Calculated properties

compound & symmetry & system & method & remark & result \\
\hline
YTi2Al4 & I4/mmm & - & HSE06 hybrid DFT & doubtful: it includes the strain energy of another functional's geometry & heat of formation -0.48 eV atom⁻¹ \\
orthorhombic Nb$_2$C & No. 58 & - & mBEEF & - & density of states within about 0.2 eV of the Fermi energy 0.417 states/eV per atom \\
tetragonal CoNi$_3$Ga$_4$Ge$_4$ & No. 121 & - & DFT (PBEsol) & - & density of states within about 0.4 eV of the Fermi energy 0.493 states/eV per atom; shear modulus (VRH average) 59.29 GPa; Young's modulus E in the Hill approximation 153.0 GPa; Γ-point frequency of the computational cell's topmost phonon branch 267.1 cm^-1; excess enthalpy over a mechanical mixture of P4/nmm CoGaGe and P4/nmm NiGaGe 5.786 meV atom⁻¹; Poisson's ratio (Hill) 0.290 \\
famatinite Cu$_3$SbS$_4$ & - & +2.4% biaxial strain in the (100) plane & optB88-vdW & - & softest optical mode frequency at q = 0 (negative if unstable) 64.93 cm^-1 \\
trigonal Zn$_8$S$_3$SeTe$_4$ & No. 156 & - & r2SCAN meta-GGA & - & calculated density 5.144 g/cc; mean NN distance 2.440 Å; unit-cell edge length a 4.093 Å; cell parameter along the c axis 26.90 Å; mean distance between the zinc site and the 4 closest atoms 2.516 Å \\
tetragonal Y$_3$Zn$_2$Al & No. 123 & - & DFT (PBEsol) & - & heat of formation -0.39 eV atom⁻¹ \\
tetragonal CaSc$_2$In$_3$ & No. 123 & - & PET-MAD-S 1.6 (machine-learned potential) & - & heat of formation -0.54 eV atom⁻¹ \\
monoclinic Au$_2$HgSnS$_3$Te & No. 8 & - & rev-vdW-DF2 & - & density of states within about 0.2 eV of the Fermi energy 0.212 states/eV per atom \\